First-principles data

formula  space group  functional  remark  net spin moment [μ_B/atom]
GaFe8Ge2  Immm  r2SCAN  -  1.83
K5LiIn2NHS5  P-1  r2SCAN+rVV10  -  0.00
Ir4LaCsGe4  P4/nmm  r2SCAN  -  0.00
Nb8KO14  Pbam  r2SCAN  the magnetic order is undecided  0.04
Ti12Na7O28  Pm  r2SCAN  the magnetic order is undecided  0.02
Ti14C13Bi  R3m  PBEsol  -  0.00
Mo3W10TaAs  P4/nmm  r2SCAN  -  0.00
WSb2O6  P1  r2SCANh  -  0.00
Ba2RhPd  Cm  r2SCAN  -  0.00
AgV2O6  P-1  r2SCAN+U  -  0.00
SnO  P4/ncc  r2SCAN+rVV10  -  0.00
Hf4C2S3  R3m  r2SCAN  -  0.00
Ti3GeO8  P-4m2  r2SCAN+U  -  0.00
Be3K4O5  C2/c  r2SCAN  -  0.00
ZrAcO2N  Pna2_1  r2SCAN  -  0.00
CdCo3N  Pm-3m  r2SCAN  -  0.75
Sc3B5Bi  P-6m2  r2SCAN  -  0.00
Hf31PdO64  Cmm2  r2SCAN  -  0.00
MoBi2O6  P-42_1m  r2SCAN+rVV10  -  0.00
Ga2Co3B3  Cmcm  r2SCAN  the magnetic order is undecided  0.00
Zr15Pb6N10  P-3m1  r2SCAN  -  0.00
Sn8In32GeS31  R3  HSEsol  -  0.00
Be7H4Te5  P3  r2SCAN+rVV10  -  0.00
UB2  P6/mmm  PBEsol  -  0.00